Calculations on Si: silicon with 1 F, 1 Sb and 1 Si added, structure 95624b with r2SCAN yield a net change in energy since the start of -1.70 eV.